{"formula": "β-brass (CuZn)", "sg": "Pm-3m", "xc": "revPBE", "E_form [eV per atom]": -0.1, "expt.": "formation enthalpy = -23 kJ/mol"}